## V8InC4 (space group C2/m)
DFT (r2SCAN) results
plasma energy in r2SCAN: 2.26 eV
resistivity at 300 K of a square wire 8 nm wide in r2SCAN: 72.5 μΩ cm
phonon-limited resistivity at 77 K by Ziman's formula in r2SCAN: 8.62 μΩ cm
Drude lifetime of the electrons at 300 K in r2SCAN: 10.0 fs
rise of the phonon-limited resistivity with temperature at 300 K: 0.416 % per K
ratio of the highest to the lowest resistivity by direction in r2SCAN: 2.25

## CaRe2Si2 (space group Imma)
DFT (r2SCAN) results
plasma energy in r2SCAN: 3.36 eV
resistivity at 300 K of a square wire 8 nm wide in r2SCAN: 39.0 μΩ cm
phonon-limited resistivity at 77 K by Ziman's formula in r2SCAN: 5.45 μΩ cm
Drude lifetime of the electrons at 300 K in r2SCAN: 10.4 fs
rise of the phonon-limited resistivity with temperature at 300 K: 0.378 % per K
ratio of the highest to the lowest resistivity by direction in r2SCAN: 6.83

## Er2NCl2 (space group P-3m1)
DFT (r2SCAN) results
plasma energy in r2SCAN: 3.53 eV
resistivity at 300 K of a square wire 8 nm wide in r2SCAN: 47.7 μΩ cm
phonon-limited resistivity at 77 K by Ziman's formula: 7.67 μΩ cm
Drude lifetime of the electrons at 300 K in r2SCAN: 7.4 fs
rise of the phonon-limited resistivity with temperature at 300 K in r2SCAN: 0.386 % per K
ratio of the highest to the lowest resistivity by direction in r2SCAN: 96.70

## Zr2SnC MAX phase
DFT (r2SCAN) results
plasma energy in r2SCAN: 4.94 eV
resistivity at 300 K of a square wire 8 nm wide in r2SCAN: 25.7 μΩ cm
phonon-limited resistivity at 77 K by Ziman's formula in r2SCAN: 2.56 μΩ cm
Drude lifetime of the electrons at 300 K in r2SCAN: 11.7 fs
rise of the phonon-limited resistivity with temperature at 300 K in r2SCAN: 0.384 % per K
ratio of the highest to the lowest resistivity by direction in r2SCAN: 2.09

## TmCd2 (space group P6/mmm)
DFT (r2SCAN) results
plasma energy in r2SCAN: 5.81 eV
resistivity at 300 K of a square wire 8 nm wide in r2SCAN: 28.2 μΩ cm
phonon-limited resistivity at 77 K by Ziman's formula in r2SCAN: 5.35 μΩ cm
Drude lifetime of the electrons at 300 K: 6.22 fs
rise of the phonon-limited resistivity with temperature at 300 K in r2SCAN: 0.339 % per K
ratio of the highest to the lowest resistivity by direction in r2SCAN: 1.11

## Th2Ta3Si4 (space group P21/c)
DFT (r2SCAN) results
plasma energy in r2SCAN: 2.93 eV
resistivity at 300 K of a square wire 8 nm wide in r2SCAN: 63.4 μΩ cm
phonon-limited resistivity at 77 K by Ziman's formula in r2SCAN: 6.52 μΩ cm
Drude lifetime of the electrons at 300 K in r2SCAN: 13.0 fs
rise of the phonon-limited resistivity with temperature at 300 K: 0.374 % per K
ratio of the highest to the lowest resistivity by direction in r2SCAN: 1.45

## Ho3Cu4Sn4 (space group C2/m)
DFT (r2SCAN) results
plasma energy in r2SCAN: 3.17 eV
resistivity at 300 K of a square wire 8 nm wide in r2SCAN: 33.8 μΩ cm
phonon-limited resistivity at 77 K by Ziman's formula in r2SCAN: 4.35 μΩ cm
Drude lifetime of the electrons at 300 K in r2SCAN: 21.8 fs
rise of the phonon-limited resistivity with temperature at 300 K in r2SCAN: 0.348 % per K
ratio of the highest to the lowest resistivity by direction: 2.36

## Y8ZrN6 (space group R-3)
DFT (r2SCAN) results
plasma energy in r2SCAN: 3.06 eV
resistivity at 300 K of a square wire 8 nm wide in r2SCAN: 44.3 μΩ cm
phonon-limited resistivity at 77 K by Ziman's formula in r2SCAN: 3.40 μΩ cm
Drude lifetime of the electrons at 300 K: 13.9 fs
rise of the phonon-limited resistivity with temperature at 300 K in r2SCAN: 0.421 % per K
ratio of the highest to the lowest resistivity by direction in r2SCAN: 5.73